Calculated properties

Within rev-vdW-DF2, the reaction ScCp3* → ScCp2* + (Cp)* on Al/Sc-terminated Al3Sc(111) precovered with 6.9 CH3 per nm² (2.03 nm² cell) (remark: this method missed its lab check on clean surfaces' barriers; the surface itself rearranges; the layer rearranges into a higher form than its reference, and a lower one may exist; only an estimate, as no saddle converged) is found to have an activation barrier from the adsorbed reactant of 0.74 eV.
Within r2SCAN+rVV10//rev-vdW-DF2, NH3* → NH2* + H* on Mo(321) already carrying 7.2 × 10¹⁴ Br adatoms/cm² (surface cell area 1.11 nm²) (remark: the same calculation in rev-vdW-DF2 missed its lab check on clean surfaces' barriers) is found to have an activation barrier from the adsorbed reactant of 0.92 eV, a reverse activation barrier from the separately adsorbed products of 1.87 eV and an energy of the transition state less that on the clean surface, both relative to the gas of 0.38 eV.
Within RPBE//rev-vdW-DF2, the reaction Rh(hfac)(CO)2* → Rh(CO)2* + hfac* on Rh(211) precovered with 4.5 Si per nm² (1.78 nm² cell, hfac: hexafluoroacetylacetonate) (remark: DFT didn't follow the whole path) is found to have an activation barrier from the adsorbed reactant of 0.32 eV and an energy of the transition state relative to the gas-phase reactant of -0.09 eV.
Within rev-vdW-DF2, IrO* → Ir* + O* on Ir(100) (remark: this method missed its lab check; a much lower path may exist) is found to have an activation barrier from the adsorbed reactant of 1.67 eV.
Within rev-vdW-DF2, the reaction SiCl4* → SiCl3* + Cl* on Si-terminated Mo3Si(110) precovered with 7.4 Cl per nm² (surface cell area 1.35 nm²) (remark: this method missed its lab check on clean surfaces' barriers; the layer rearranges into a higher form than its reference, and a lower one may exist) is found to have an activation barrier from the adsorbed reactant of 1.73 eV and an energy of the transition state relative to the gas-phase reactant of 1.39 eV.
Within rev-vdW-DF2, the reaction Ru(dmbd)(CO)3* → Ru(CH3C(CH)C(CH2)CH3)(CO)3* + H* on Ru(10-15) (dmbd: 2,3-dimethylbutadiene) (remark: this method missed its lab check; it probably has a faster way to split) is found to have an activation barrier from the adsorbed reactant of 0.59 eV and an energy of the transition state relative to the gas-phase reactant of -4.25 eV.
the reaction Hf(N(CH3)2)4* → Hf(CH3NCH2)(N(CH3)2)3* + H* on Si-terminated HfSi(210) (axes b < c < a) was studied in RPBE//rev-vdW-DF2 (remark: the reactant is unbound in this method, so this means little), where its activation barrier from the adsorbed reactant equals 0.94 eV.
the reaction SiH3Cl* → SiH3* + Cl* on Si-terminated tetragonal MoSi2(112) precovered with 4.0 N(CH3)2 per nm² (1.24 nm² cell) was studied in rev-vdW-DF2 (remark: this method missed its lab check on clean surfaces' barriers; the barrier may be too low, as DFT didn't follow the whole path), where its activation barrier from the adsorbed reactant equals 1.47 eV and its energy of the transition state relative to the gas-phase reactant equals 1.16 eV.
the reaction Zr(N(CH3)2)3(Cp)* → Zr(N(CH3)2)3* + (Cp)* on Al-terminated D023-ZrAl3(110) was studied in optB88-vdW//rev-vdW-DF2 (remark: the same calculation in rev-vdW-DF2 missed its lab check; only an estimate, as no saddle converged), where its activation barrier from the adsorbed reactant equals 1.25 eV and its energy of the transition state relative to the gas-phase reactant equals -0.49 eV.
Within rev-vdW-DF2, CH3CH2CHC* → CH3CHCHC* + H* on Pt(111) (remark: this method missed its lab check) is found to have an activation barrier from the adsorbed reactant of 0.84 eV.
the reaction Al(Me-amd)Cl2* → AlCl2* + Me-amd* on Al/Cu-terminated θ-CuAl2(101) (Me-amd: N,N'-dimethylacetamidinate) was studied in rev-vdW-DF2 (remark: this method missed its lab check; the top lies below the separated reactants or products), where its activation barrier from the adsorbed reactant equals 0.27 eV and its energy of the transition state relative to the gas-phase reactant equals -1.25 eV.
Al–Cl scission on Al/Ru-terminated RuAl(110) (*Al(CH3CH(CH2)CH3)Cl → *Al(CH3CH(CH2)CH3) + *Cl) was studied in RPBE//rev-vdW-DF2, where its activation barrier from the adsorbed reactant equals 0.04 eV.
the reaction Ni(CH2CHCH2)2* → Ni(CH2CHCH2)(CH2CHCH)* + H* on Si-terminated NiSi2(111) precovered with 15.6 Si per nm² (1.15 nm² cell) was studied in RPBE//rev-vdW-DF2 (remark: the surface itself rearranges; the layer rearranges into a higher form than its reference, and a lower one may exist), where its activation barrier from the adsorbed reactant equals 1.35 eV, its energy of the transition state relative to the gas-phase reactant equals 0.81 eV and its energy of the transition state less that on the clean surface, both relative to the gas equals 0.91 eV.
CH2N* → HCN* + H* on Ru/Si-terminated RuSi(110) (CsCl-type) with 14.4 Si per nm² already adsorbed (surface cell area 0.97 nm²) was studied in RPBE//rev-vdW-DF2, where its activation barrier from the adsorbed reactant equals 1.98 eV and its energy of the transition state less that on the clean surface, both relative to the gas equals 0.03 eV.
Within r2SCAN+rVV10//rev-vdW-DF2, transfer of one H atom from adsorbed cyclo[CH2CH2CH2CH2CH2] to the surface, giving cyclo[CH2CH2CH2CH2CH]*, on the aluminum-terminated (100) facet of NiAl (remark: the same calculation in rev-vdW-DF2 missed its lab check) is found to have an activation barrier from the adsorbed reactant of 0.82 eV and an energy of the transition state relative to the gas-phase reactant of 0.43 eV.
dissociation of adsorbed Si3H8 into SiH3SiH2SiH2* and H* on Si-terminated CoSi2(111) bearing 3.6 CO per nm² (surface cell area 1.12 nm²) was studied in rev-vdW-DF2 (remark: this method missed its lab check on clean surfaces' barriers), where its activation barrier from the adsorbed reactant equals 0.60 eV, its reverse activation barrier from the separately adsorbed products equals 1.21 eV and its energy of the transition state relative to the gas-phase reactant equals 0.10 eV.
the reaction HCl* → Cl* + H* on Ni-terminated δ-Ni2Si(100) (axes b < a < c) precovered with 5.7 Cl per nm² (surface cell area 1.05 nm²) was studied in r2SCAN+rVV10//rev-vdW-DF2 (remark: the same calculation in rev-vdW-DF2 missed its lab check on clean surfaces' barriers; an adsorbed state may be short-lived), where its activation barrier from the adsorbed reactant equals 0.34 eV.
SiH2Cl2* → SiH2Cl* + Cl* on O-precovered, Si-terminated tetragonal WSi2(112) (12.9 O/nm²) (surface cell area 1.24 nm²) was studied in optB88-vdW//rev-vdW-DF2 (remark: the same calculation in rev-vdW-DF2 missed its lab check on clean surfaces' barriers; the surface itself rearranges; the barrier may be too high, as the path starts above the reactants' lowest state; the layer rearranges into a higher form than its reference, and a lower one may exist; may include a further rebuilding of the surface), where its activation barrier from the adsorbed reactant equals 2.71 eV and its reverse activation barrier from the separately adsorbed products equals 3.13 eV.
Al(C2H5)3* → Al(C2H5)2* + C2H5* on Br-precovered, Al-terminated Al3Ti(110) (7.1 Br/nm²) (surface cell area 1.4 nm²) was studied in r2SCAN+rVV10//rev-vdW-DF2 (remark: the same calculation in rev-vdW-DF2 missed its lab check on clean surfaces' barriers; the surface itself rearranges; the layer has a lower arrangement that the search missed; the search may have missed a lower arrangement of the layer; may include a further rebuilding of the surface; only an estimate, as no saddle converged), where its activation barrier from the adsorbed reactant equals 1.37 eV.
the reaction SiH3N(CH3)2* → SiH2N(CH3)2* + H* on Si-terminated IrSi(011) (axes b < a < c) precovered with 7.6 Si per nm² (surface cell area 1.57 nm²) was studied in r2SCAN+rVV10//rev-vdW-DF2 (remark: the same calculation in rev-vdW-DF2 missed its lab check on clean surfaces' barriers), where its activation barrier from the adsorbed reactant equals 0.23 eV and its energy of the transition state relative to the gas-phase reactant equals -0.86 eV.
Within rev-vdW-DF2, the decomposition of SiH2I2* to SiH2I* + I* over silicon-terminated TaSi2(10-12) with preadsorbed chlorine (9.2 atoms/nm²) (surface cell area 1.53 nm²) (remark: this method missed its lab check on clean surfaces' barriers; the surface itself rearranges; the layer rearranges into a lower form than its reference; it may split as it lands; the layer has a lower arrangement that the search missed; the barrier may be too high, as the path starts above the reactants' lowest state; counts from the reactant's rearranged layer; the top may be too high, as its layer is in a higher form than the reactant's; may include a further rebuilding of the surface; the layer is metastable; DFT didn't follow the whole path) is found to have an activation barrier from the adsorbed reactant of 2.52 eV.
Within optB88-vdW//rev-vdW-DF2, the reaction CoO(EtCp)* → CoO* + (EtCp)* on Co(0001) (remark: the same calculation in rev-vdW-DF2 missed its lab check; the saddle has no imaginary mode on a rigid slab; the barrier may be far too high, as the path may not begin at the reactant's lowest pose) is found to have an activation barrier from the adsorbed reactant of 1.03 eV.
the reaction SiI3OCH(CH3)2* → SiI2OCH(CH3)2* + I* on Si/Ti-terminated C54-TiSi2(131) (axes a < b < c) was studied in optB88-vdW//rev-vdW-DF2 (remark: the same calculation in rev-vdW-DF2 missed its lab check; an adsorbate has partly split; it probably has a faster way to split; the top lies below the separated reactants or products), where its activation barrier from the adsorbed reactant equals -0.01 eV.
SiCl4* dissociating to SiCl3* + Cl* on Co/Si-terminated CoSi(100) at 2.6 acac/nm² (1.56 nm² cell, acac: acetylacetonate) was studied in RPBE//rev-vdW-DF2 (remark: the reactant is unbound in this method, so this means little), where its activation barrier from the adsorbed reactant equals 2.09 eV.
H loss from adsorbed Ni(CH2CHCH2)2 to give Ni(CH2CHCH2)(CH2CHCH)* and H* on Ni/Si-terminated NiSi(111) with 7.8 atoms/nm² of predeposited Ni (surface cell area 1.16 nm²) was studied in RPBE//rev-vdW-DF2 (remark: an adsorbed state may be short-lived; the barrier may be far too high, as the path may not begin at the reactant's lowest pose; a lower path, on which other bonds change too, may exist), where its activation barrier from the adsorbed reactant equals 1.31 eV.
Within optB88-vdW//rev-vdW-DF2, COOH* → CO2* + H* on the Al-terminated Ni2Al3(10-11) surface (remark: the same calculation in rev-vdW-DF2 missed its lab check) is found to have an activation barrier from the adsorbed reactant of 0.96 eV.